DFT results

| Formula | Case | Functional | Bader charge on Al in the ground state [e] | Bader charge of Al with the core hole (hole charge included) [e] | Gain in QTAIM electron population of the adsorbate due to the core hole (exaggerates the charge transfer) |
|---|---|---|---|---|---|
| hydroxylated alpha-phase Al₂O₃ (0001) with 15.3 × 10¹⁴ bridging OH groups per cm² | Al atom (bonded to 2 C and Cl, and to O of the surface) of intact adsorbed AlMe2Cl, coverage 0.73 per nm² | r²SCAN on r²SCAN+rVV10 geometries | 2.35 | 2.48 | 0.17 |